First-principles data

* Ca₃AsCl₃ (Pm3̄m), O at the Cl position (O_Cl), 1 in every 12 substituted: HSE06 (remark: doubtful) total spin moment m_s of the cell 0.250 μ_B, largest atomic spin magnetic moment 0.024 μ_B